When polar orthorhombic (Pca21) HfO2 with Sc on 3.12% of the cation sites and F on 1.56% of the anion sites (stress-free, one quasi-random Hf31ScO63F cell, single domain, axis 1 the long one and 3 along the polarization as counted from fluorite) is calculated with r2SCAN+rVV10 (remark: not checked against measurements), the C44 is 97 GPa, the C55 is 98 GPa and the C66 is 139 GPa.

We ran DFT (r2SCAN) on polar orthorhombic (Pca21) Hf0.5Zr0.5O2 with Er on 6.25% of the cation sites and compensating vacancies on 1.56% of the O sites ((001) film at -2% biaxial strain, one quasi-random Hf15Zr15Er2O63 cell, single domain, axis 1 the long one and 3 along the polarization as counted from fluorite) (remark: not checked against measurements) and found that its C44 is 89 GPa, its C55 is 88 GPa and its C66 is 132 GPa.

When Hf0.5Zr0.5O2 (polar orthorhombic Pca2₁) doped with Gd on 6.25% of the cation sublattice and charge-balanced by vacancies on 1.56% of O sites ((001) film at +2% biaxial strain, one quasi-random Hf15Zr15Gd2O63 cell, single domain, axis 1 the long one and 3 along the polarization as counted from fluorite) is calculated with DFT (r2SCAN) (remark: not checked against measurements), the C44 is 79 GPa, the C55 is 51 GPa and the C66 is 88 GPa.

We ran DFT (r2SCAN) on polar orthorhombic (Pca21) HfO2 with Sn on 6.25% of the cation sites ((001) film at -2% biaxial strain, one quasi-random Hf30Sn2O64 cell, single domain, axis 1 the long one and 3 along the polarization as counted from fluorite) (remark: not checked against measurements) and found that its C44 is 102 GPa, its C55 is 103 GPa and its C66 is 154 GPa.

We ran DFT (PBEsol) on HfO2 (polar orthorhombic Pca2₁) doped with Sr on 3.12% of the cation sublattice and charge-balanced by vacancies on 1.56% of O sites ((001) film at -3% biaxial strain, one quasi-random Hf31SrO63 cell, single domain, axis 1 the long one and 3 along the polarization as counted from fluorite) (remark: not checked against measurements) and found that its C44 is 93 GPa, its C55 is 99 GPa and its C66 is 141 GPa.

When ZrO2 (polar orthorhombic Pca2₁) doped with Ba on 3.12% of the cation sublattice and charge-balanced by vacancies on 1.56% of O sites ((111) film at -3% biaxial strain, one quasi-random Zr31BaO63 cell, single domain, axis 1 the long one and 3 along the polarization as counted from fluorite) is calculated with DFT (r2SCAN) (remark: not checked against measurements), the C44 is 85 GPa, the C55 is 88 GPa and the C66 is 119 GPa.

We ran DFT (r2SCAN) on o-Hf0.25Zr0.75O2 (Pca2₁, polar) with 6.25% of O sites vacant and uncompensated (stress-free, one quasi-random Zr24Hf8O60 cell, single domain, axis 1 the long one and 3 along the polarization as counted from fluorite) (remark: not checked against measurements) and found that its C44 is 84 GPa, its C55 is 85 GPa and its C66 is 122 GPa.

We ran r2SCAN+rVV10 on polar orthorhombic ZrO2 (No. 29) with Y on 6.25% of cation sites, filling adjacent cation planes perpendicular to the b axis one after another, and compensating vacancies on 1.56% of O sites (stress-free, Zr30Y2O63 cell, single domain, axis 1 the long one and 3 along the polarization as counted from fluorite) (remark: not checked against measurements) and found that its C44 is 82 GPa, its C55 is 76 GPa and its C66 is 112 GPa.

When Pca2₁ HfO2 ((011) film at -2% biaxial strain, single domain, axis 1 the long one and 3 along the polarization as counted from fluorite) is calculated with r2SCAN+rVV10 (remark: not checked against measurements), the C44 is 99 GPa, the C55 is 110 GPa and the C66 is 154 GPa.

We ran DFT (r2SCAN) on Hf0.5Zr0.5O2 (polar orthorhombic Pca2₁) doped with Mg on 6.25% of the cation sublattice and charge-balanced by vacancies on 3.12% of O sites ((111) film at 0% biaxial strain, one quasi-random Hf15Zr15Mg2O62 cell, single domain, axis 1 the long one and 3 along the polarization as counted from fluorite) (remark: not checked against measurements) and found that its C44 is 76 GPa, its C55 is 74 GPa and its C66 is 100 GPa.

We ran DFT (LDA) on polar orthorhombic (Pca21) Hf0.5Zr0.5O2 with La on 3.12% of the cation sites, Ga on 3.12% of the cation sites and compensating vacancies on 1.56% of the O sites (stress-free, one quasi-random Hf15Zr15LaGaO63 cell, single domain, axis 1 the long one and 3 along the polarization as counted from fluorite) (remark: not checked against measurements) and found that its C44 is 88 GPa, its C55 is 89 GPa and its C66 is 121 GPa.

We ran DFT (LDA) on Hf0.5Zr0.5O2 (polar orthorhombic Pca2₁) doped with Gd on 12.5% of the cation sublattice and charge-balanced by vacancies on 3.12% of O sites ((111) film at -2% biaxial strain, one quasi-random Hf14Zr14Gd4O62 cell, single domain, axis 1 the long one and 3 along the polarization as counted from fluorite) (remark: not checked against measurements) and found that its C44 is 75 GPa, its C55 is 77 GPa and its C66 is 104 GPa.

We ran DFT (r2SCAN) on Hf0.5Zr0.5O2 (polar orthorhombic Pca2₁) doped with Lu on 6.25% of the cation sublattice and charge-balanced by vacancies on 1.56% of O sites ((111) film at +2% biaxial strain, one quasi-random Hf15Zr15Lu2O63 cell, single domain, axis 1 the long one and 3 along the polarization as counted from fluorite) (remark: not checked against measurements) and found that its C44 is 76 GPa, its C55 is 52 GPa and its C66 is 95 GPa.

When polar orthorhombic (Pca21) ZrO2 with Sr on 3.12% of the cation sites and Mo on 3.12% of the cation sites (stress-free, one quasi-random Zr30SrMoO64 cell, single domain, axis 1 the long one and 3 along the polarization as counted from fluorite) is calculated with DFT (PBEsol) (remark: not checked against measurements), the C44 is 77 GPa, the C55 is 75 GPa and the C66 is 111 GPa.

When polar orthorhombic (Pca21) HfO2 with Zr on 25% of the cation sites, with the dopants filling adjacent cation planes in turn, normal to the polar phase's a axis (stress-free, Hf24Zr8O64 cell, single domain, axis 1 the long one and 3 along the polarization as counted from fluorite) is calculated with DFT (PBEsol) (remark: not checked against measurements), the C44 is 89 GPa, the C55 is 91 GPa and the C66 is 131 GPa.

When polar orthorhombic (Pca21) Hf0.5Zr0.5O2 with Ho on 6.25% of the cation sites and compensating vacancies on 1.56% of the O sites (stress-free, one quasi-random Hf15Zr15Ho2O63 cell, single domain, axis 1 the long one and 3 along the polarization as counted from fluorite) is calculated with DFT (r2SCAN) (remark: not checked against measurements), the C44 is 85 GPa, the C55 is 77 GPa and the C66 is 114 GPa.

When Hf0.5Zr0.5O2 (polar orthorhombic Pca2₁) doped with Cd on 3.12% of the cation sublattice and charge-balanced by vacancies on 1.56% of O sites (stress-free, one quasi-random Zr16Hf15CdO63 cell, single domain, axis 1 the long one and 3 along the polarization as counted from fluorite) is calculated with DFT (LDA) (remark: not checked against measurements), the C44 is 84 GPa, the C55 is 89 GPa and the C66 is 124 GPa.

We ran DFT (LDA) on Hf0.5Zr0.5O2 (polar orthorhombic Pca2₁) doped with Er on 6.25% of the cation sublattice and charge-balanced by vacancies on 1.56% of O sites (stress-free, one quasi-random Hf15Zr15Er2O63 cell, single domain, axis 1 the long one and 3 along the polarization as counted from fluorite) (remark: not checked against measurements) and found that its C44 is 85 GPa, its C55 is 86 GPa and its C66 is 122 GPa.

When Pca2_1 ZrO2 with 12.5 cat.% Y clustered on adjacent cation sites and compensating V_O on 3.12% of O sites (stress-free, Zr28Y4O62 cell, single domain, axis 1 the long one and 3 along the polarization as counted from fluorite) is calculated with DFT (PBEsol) (remark: not checked against measurements; the polar phase is strongly distorted), the C44 is 65 GPa, the C55 is 59 GPa and the C66 is 86 GPa.

When charge-compensated La/Y co-doped polar orthorhombic HfO2 (Pca2_1) with La on 6.25% and Y on 6.25% of cation sites and vacancies on 3.12% of O sites (stress-free, one quasi-random Hf28La2Y2O62 cell, single domain, axis 1 the long one and 3 along the polarization as counted from fluorite) is calculated with DFT (LDA) (remark: not checked against measurements), the C44 is 60 GPa, the C55 is 68 GPa and the C66 is 88 GPa.

We ran DFT (LDA) on polar orthorhombic (Pca21) ZrO2 with N on 3.12% of the anion sites and compensating vacancies on 1.56% of the O sites ((111) film at +2% biaxial strain, Zr32O61N2 cell, single domain, axis 1 the long one and 3 along the polarization as counted from fluorite) (remark: not checked against measurements) and found that its C44 is 74 GPa, its C55 is 72 GPa and its C66 is 103 GPa.

When polar orthorhombic (Pca21) HfO2 with La on 12.5% of the cation sites and Ta on 12.5% of the cation sites (stress-free, one quasi-random Hf24La4Ta4O64 cell, single domain, axis 1 the long one and 3 along the polarization as counted from fluorite) is calculated with DFT (LDA) (remark: not checked against measurements), the C44 is 86 GPa, the C55 is 80 GPa and the C66 is 120 GPa.

When polar orthorhombic (Pca21) HfO2 with Ca on 3.12% of the cation sites and compensating vacancies on 1.56% of the O sites ((111) film at -2% biaxial strain, one quasi-random Hf31CaO63 cell, single domain, axis 1 the long one and 3 along the polarization as counted from fluorite) is calculated with DFT (LDA) (remark: not checked against measurements), the C44 is 93 GPa, the C55 is 98 GPa and the C66 is 137 GPa.

We ran DFT (r2SCAN) on Hf0.5Zr0.5O2 (polar orthorhombic Pca2₁) doped with La on 6.25% of the cation sublattice and charge-balanced by vacancies on 1.56% of O sites ((001) film at +2% biaxial strain, one quasi-random Hf15Zr15La2O63 cell, single domain, axis 1 the long one and 3 along the polarization as counted from fluorite) (remark: not checked against measurements) and found that its C44 is 78 GPa, its C55 is 46 GPa and its C66 is 82 GPa.

When polar orthorhombic (Pca21) ZrO2 with Cd on 6.25% of the cation sites and compensating vacancies on 3.12% of the O sites (stress-free, one quasi-random Zr30Cd2O62 cell, single domain, axis 1 the long one and 3 along the polarization as counted from fluorite) is calculated with r2SCAN+rVV10 (remark: not checked against measurements), the C44 is 76 GPa, the C55 is 75 GPa and the C66 is 104 GPa.

We ran DFT (r2SCAN) on charge-compensated La/Si co-doped polar orthorhombic ZrO2 (Pca2_1) with La on 6.25% and Si on 3.12% of cation sites and vacancies on 1.56% of O sites (stress-free, one quasi-random Zr29La2SiO63 cell, single domain, axis 1 the long one and 3 along the polarization as counted from fluorite) (remark: not checked against measurements; the polar phase is strongly distorted) and found that its C44 is 34 GPa, its C55 is 42 GPa and its C66 is 72 GPa.

When HfO2 (polar orthorhombic Pca2₁) doped with Be on 9.38% of the cation sublattice and charge-balanced by vacancies on 4.69% of O sites (stress-free, one quasi-random Hf29Be3O61 cell, single domain, axis 1 the long one and 3 along the polarization as counted from fluorite) is calculated with DFT (PBEsol) (remark: not checked against measurements; the polar phase is strongly distorted; a more distorted form of the stress-free polar phase is lower), the C44 is 64 GPa, the C55 is 60 GPa and the C66 is 82 GPa.

We ran DFT (r2SCAN) on polar orthorhombic (Pca21) ZrO2 with Ti on 6.25% of the cation sites ((001) film at +1% biaxial strain, one quasi-random Zr30Ti2O64 cell, single domain, axis 1 the long one and 3 along the polarization as counted from fluorite) (remark: not checked against measurements) and found that its C44 is 79 GPa, its C55 is 59 GPa and its C66 is 98 GPa.

We ran DFT (r2SCAN) on HfO2:(Sc,Nb) in the polar Pca2₁ phase, on 12.5% and 12.5% of cation sites respectively (stress-free, one quasi-random Hf24Sc4Nb4O64 cell, single domain, axis 1 the long one and 3 along the polarization as counted from fluorite) (remark: not checked against measurements) and found that its C44 is 91 GPa, its C55 is 84 GPa and its C66 is 127 GPa.

We ran r2SCAN+rVV10 on Pca2₁ ZrO2 ((011) film at 0% biaxial strain, single domain, axis 1 the long one and 3 along the polarization as counted from fluorite) (remark: not checked against measurements) and found that its C44 is 88 GPa, its C55 is 90 GPa and its C66 is 127 GPa.

When HfO2:(Al,Ta) in the polar Pca2₁ phase, on 3.12% and 3.12% of cation sites respectively (stress-free, one quasi-random Hf30AlTaO64 cell, single domain, axis 1 the long one and 3 along the polarization as counted from fluorite) is calculated with hybrid DFT (HSE06) (remark: not checked against measurements), the C44 is 95 GPa, the C55 is 84 GPa and the C66 is 127 GPa.

We ran DFT (r2SCAN) on polar orthorhombic (Pca21) Hf0.5Zr0.5O2 with Al on 6.25% of the cation sites, Y on 6.25% of the cation sites and compensating vacancies on 3.12% of the O sites (stress-free, one quasi-random Hf14Zr14Al2Y2O62 cell, single domain, axis 1 the long one and 3 along the polarization as counted from fluorite) (remark: not checked against measurements) and found that its C44 is 60 GPa, its C55 is 53 GPa and its C66 is 90 GPa.